{"compound": "Cl-decorated (10-12)[1-210] symmetric tilt grain boundary in hcp Ru", "system": "occupying Ru lattice sites, 5.84 solutes per nm²", "method": "r²SCAN + Landauer transport", "remark": "this method missed its lab check on pure metals' clean boundaries; may not be converged", "impurity-induced excess boundary resistance (resistance × area) [fΩ m²]": 0.352, "areal resistance [fΩ m²]": 0.896, "mean electron reflection probability [%]": 60.9, "area-normalized Landauer conductance [×10¹⁵ S/m²]": 0.6799}